Simulation summary

Calculations on ZrScN2 in Pmmn ((2+2) SL) with PET-OMat-S (machine-learned potential) yield a bulk elastic modulus of 215 GPa. Calculations on AlB2-type HfB2 with PBE yield a DOS near EF (about ±0.2 eV) of 0.093 states/eV per atom. Calculations on MgAgAs-type TiPtGe with PBEsol yield an effective mass of electrons of 0.54 m₀. With MEAM (force field), we obtain for B2 PdCu in Pm-3m (-1.2% biaxial strain in the (001) plane) a min. optical phonon freq. at Γ (imag. as negative) of 173.5 cm-1.